## the gas-phase dissociative electron attachment e⁻ + NiH → Ni + H⁻
PBE0-D3(BJ)//ωB97X-D3(BJ) results
remark: not checked against measurements; the double hybrid and the other functionals disagree
thermochemical threshold energy at 0 K: 2.10 eV

## clean molybdenum (110) surface, inhibitor layer of hexamethyldisilazane (bound by SiMe3(NHSiMe3) → SiC3H10N* + SiC3H9*), cell footprint 1.54 nm²
optB88-vdW//r²SCAN+rVV10 results
remark: r2SCAN+rVV10 missed its lab check on layers' densities and losses
reaction energy per added molecule (from 0 to 0.7 per nm²): -2.21 eV
reaction energy per added molecule (from 0.7 to 1.3 per nm²): -2.32 eV
reaction energy per added molecule (from 1.3 to 2 per nm²): 0.76 eV

## adsorbed CH₃ on Al-terminated Al₃Ta(110)
r²SCAN+rVV10//rev-vdW-DF2 results
remark: the same calculation in rev-vdW-DF2 missed its lab check
adsorption energy (negative if bound): -1.94 eV
formation energy (against CH4(g) and H2(g)): 0.41 eV

## clean rutile TiO₂(110) surface after O → 2 F exchange at 7.8 O sites per nm², reaction O(surface) + F2(g) → 2 F(surface) + 1/2 O2(g), simulation cell with a 1.15 nm² cross-section parallel to the surface
r²SCAN+rVV10 results
remark: not checked against measurements; a rebuilt layer, which a real surface needn't reach; sensitive to the slab's thickness
mean reaction energy (from zero up to this coverage): -4.56 eV